Calculated properties

[PBEsol] orthorhombic Ni4HfZrSi4 (No. 65), under uniaxial strain of -1% in the [010] direction: volume = 13.3 Å³ per atom
[SevenNet-l3i5 (machine-learned potential)] hexagonal Co6TiSiGe5 (No. 183), under uniaxial strain of +1.5% in the [0001] direction: volume = 12.9 Å³ per atom